ZrWTe4 (#2) was studied in r²SCAN+rVV10, where its atomic volume equals 29.9 Å³/atom.

CaLaMo2O7 (C2/c) was studied in r²SCAN+U, where its mass density equals 5.59 g cm⁻³ and its E_compound − E_competing phases equals 26 meV/atom.

Within r²SCAN+rVV10, GeSi2Se6 (Cmce) is found to have a calculated band gap of 1.80 eV.

ZnMnCrTe3 (#156) was studied in r²SCAN+rVV10, where its enthalpy of formation equals -0.45 eV per atom.

Within r²SCAN, SrYGaTe4 (C2/m) is found to have a mass density of 4.76 g cm⁻³, an E_compound − E_competing phases of 39 meV/atom and an E_coh per atom of 3.85 eV per atom.

Within r²SCAN+rVV10, Ag2ScCl7 (#123) is found to have an atomic volume of 26.7 Å³/atom.

ScGa3O6 (#2) was studied in r²SCAN, where its enthalpy of formation equals -2.52 eV per atom.

Within BEEF-vdW against the same mixture relaxed again, Ti4O3N2 (#71) (compare: mixture) is found to have a BEEF-vdW decomposition energy ΔEd (compound minus competing-phase mixture) of 3 meV/atom.